Computed values

| formula | space group | method | remark | formation energy referenced to the P21 phases of NaP2BiSe6 and AgP2BiSe6 [meV/atom] |
|---|---|---|---|---|
| NaAgP4Bi2Se12 | P1 | r2SCAN+rVV10 | doubtful: it includes the strain energy of another functional's geometry | 0.344 |